DFT results

- tetragonal strontium titanium trioxide, cadmium atom occupying a titanium lattice site (Cd<sub>Ti</sub>), charge -2, atom: Sr with 12 O at 2.59 to 2.98 Å, 3.4 Å from the defect: r2SCAN meta-GGA Sr Bader charge q (ground state) 1.62 e, defect-induced change in the Bader charge on strontium -0.01 e
- an extra Sr atom in phosphosilicate glass with one P to eight Si, charge +2, mean over cells: r2SCAN meta-GGA (remark: the glass is a bond-switching model) Bader charge of Sr at the migration saddle point 1.75 e, total spin magnetic moment at the top of the migration barrier 0.0 μB, d<sub>NN</sub>(Sr) at the migration transition state 2.47 angstrom, host strain energy at the saddle point of the hop 1.50 eV